{"compound": "manganese(III) oxyhydroxide", "space_group": "Pnma, #62", "method": "r²SCAN+U", "magnetic moment [μB/atom]": 0.00}
{"compound": "YCoPd2Ga4", "space_group": "R-3m", "method": "r²SCAN", "magnetic moment [μB/atom]": 0.00}
{"compound": "FeNiIr2", "space_group": "C2/m, #12", "method": "r²SCAN", "magnetic moment [μB/atom]": 0.00}
{"compound": "Tl4Y3UTe8", "space_group": "R-3m, #166", "method": "r²SCAN+rVV10", "magnetic moment [μB/atom]": 0.00}